| formula | space group | case | theory | remark | CBM effective mass [mₑ] | experiment |
|---|---|---|---|---|---|---|
| cubic Na$_2$O (sodium oxide) | Fm$\bar{3}$m | uniaxial strain ε = -1% along [001] | DFT (PBE) | - | 0.33 | - |
| layered LiCoO2 | R-3m | -3% biaxial strain in the (10-10) plane | DFT (PBEsol) | - | 1.52 | - |
| rhombohedral AsB$_2$Sb | R3m | uniaxial strain ε = -1.5% along [0001] | PBE+D3 | - | 0.31 | - |
| K2PtBr4 | P4/mmm | -1% biaxial strain in the (001) plane | r2SCAN meta-GGA | - | 0.70 | - |
| CdTe (cadmium telluride) | - | - | r2SCAN+D4 | - | 0.09 | electron mass 0.096 m_e (cubic) |
| GaP (gallium phosphide) | - | - | WC | - | 0.31 | electron mass 0.35 m_e (zincblende) |
| rhombohedral NaInO$_2$ (sodium indate) | R$\bar{3}$m | - | GLLB-SC | - | 0.38 | - |
| rhombohedral ordered Sc$_{0.5}$Ga$_{0.5}$N | R3m | same cell size and shape as ScInN$_2$ | DFT (PBE) | - | 0.17 | - |
| monoclinic AsCa$_6$I$_3$P$_2$ | C2/m | - | TASK | doubtful | 0.46 | - |
| tetragonal ordered Ge$_{0.5}$Si$_{0.5}$C | P$\bar{4}$m2 | uniaxial strain ε = +1% along [001] | DFT (PBE) | - | 0.31 | - |
| wurtzite cadmium selenide | - | external pressure of 1 GPa | rSCAN | - | 0.10 | CdSe (P63mc) at ambient pressure: electron mass 0.13 m_e (at Γ) |
| rhombohedral sodium azide | - | - | r2SCAN+rVV10 | - | 1.46 | - |